When CdHgZn2Te4 (space group Cm) (+1% uniaxial strain along [010]) is calculated with DFT-PBE, the electron effective mass is 0.03 m_e.
We ran DFT-PBE on Cd2HgS3 (space group P3m1, #156) (-1% biaxial strain parallel to (0001)) and found that its electron effective mass is 0.06 m_e.
We ran GFN1-xTB (tight binding) on an atomically thin sheet of ordered MoS1.5Se0.5 (+1.5% uniaxial strain along the shortest lattice vector, other dimensions fixed) and found that its electron effective mass is 0.54 m_e.
When KI (space group Fm-3m, #225) (under 1.5 GPa) is calculated with DFT-PBEsol, the electron effective mass is 0.30 m_e. Measurements on KI (Fm-3m) at ambient pressure find an electron mass of 0.536 m_e (polaron mass, cyclotron resonance).
When NaLaSn2O6 (space group P4/mmm, #123) is calculated with optB88-vdW, the electron effective mass is 0.20 m_e.
We ran GLLB-SC on orthorhombic GeS (space group Pnma, #62) (uniaxially strained by -2% along [001]) and found that its electron effective mass is 0.27 m_e.
When SeBr4 (space group P2_12_12_1, #19) is calculated with TASK, the electron effective mass is 1.04 m_e.
We ran GFN1-xTB (tight binding) on ordered W0.25Mo0.75S2 (space group Pmm2, #25) (remark: doubtful: it relaxed to a cell whose proportions differ from the given one's by over 8%) and found that its electron effective mass is 0.83 m_e.
We ran RPBE on YLuAl2O6 (space group P-3m1, #164) and found that its electron effective mass is 0.39 m_e.
When ordered In0.5Al0.5N (space group Cm, #8) (+1.6% biaxial strain parallel to (001)) is calculated with DFT-PBE, the electron effective mass is 0.16 m_e.
When ordered Sn0.75Ge0.25O (space group C2/m, #12) is calculated with DFT (LDA), the electron effective mass is 0.37 m_e.
We ran r2SCAN+rVV10 on CdSn2ZnO4 (space group Imm2) (at 3 GPa) and found that its electron effective mass is 0.75 m_e.